First-principles data

| compound | symmetry | system | functional | remark | result |
|---|---|---|---|---|---|
| GaAl4BAs6 | Cm | on the lattice of GaAl4BP6 | LC-ωPBE | - | calculated lowest direct band-gap energy E_dir 5.962 eV |
| TaAl2W3 | P4/mmm | - | TPSS | - | formation enthalpy 0.09 eV atom⁻¹ |
| Ga3AlSb2As2 | Fmm2 | - | GGA-PBEsol | - | Debye characteristic temperature from elastic data 293.6 K |
| CsRbK2S2 | P4mm | - | GGA-PBEsol | without LO-TO splitting | ω_max(Γ) 193 1/cm |
| WGe2 (tungsten digermanide) | I4/mmm | -2% biaxial strain parallel to (001) | LDA | - | mean density of states in a window of roughly ±0.2 eV centred on EF 0.304 states/eV per atom; average electron speed at the Fermi level 5.059 10⁵ m/s; E_strained − E_unstrained 17.59 meV per atom; half-trace of the in-plane stress tensor (compression negative) -9.708 GPa |
| Mg2SSe | R-3m | - | PET-OMAD-S+D3(BJ) (machine-learned potential) | - | volume 18.1 Å^3/atom |
| Pb3Sb2S4Te2 | R-3m | - | LDA | - | volume 26.3 Å^3/atom |
| KLuO2 | P63/mmc | +2.25% shear strain between [1-100] and [11-20] | HSE | - | calculated lowest direct band-gap energy E_dir 5.298 eV; E_strained − E_unstrained 1.922 meV per atom; shear stress component 1.780 GPa |
| Zr2TaN3 | Immm | using the Zr2VN3 cell parameters | HSE | - | calculated energy band gap 0.00 eV |
| Pb2Sb2O4BrCl | Amm2 | uniaxially strained by -0.8% along [001] | CHGNet 0.3.0 (machine-learned potential) | doubtful: it relaxed to a cell whose proportions differ from the given one's by over 8% | E_strained − E_unstrained 0.080 meV per atom; uniaxial normal stress (compression negative) -0.148 GPa |
| Pb4As2ClBr | P2/m | - | SevenNet-l3i5 (machine-learned potential) | without LO-TO splitting | ω_max(Γ) 135 1/cm |
| Ca2SnO4 (dicalcium stannate) | Pbam | - | LDA | doubtful: it includes the strain energy of another functional's geometry | formation enthalpy -2.90 eV atom⁻¹ |
| Sn2TiO4 | P-3m1 | - | HSE | - | formation enthalpy -1.73 eV atom⁻¹ |
| MgIrAgIn | F-43m | - | GGA-PBEsol | - | formation enthalpy -0.18 eV atom⁻¹ |
| NiCu2In4 | R-3m | using the NiAu2In4 cell parameters | r2SCAN+rVV10 | - | mean density of states in a window of roughly ±0.2 eV centred on EF 0.441 states/eV per atom |
| V2S5 (vanadium(V) sulfide) | P21/m | biaxially strained by +1% in the (001) plane, cell otherwise fixed | rVV10 | - | E_strained − E_unstrained 1.437 meV per atom; half-trace of the in-plane stress tensor (compression negative) 1.090 GPa |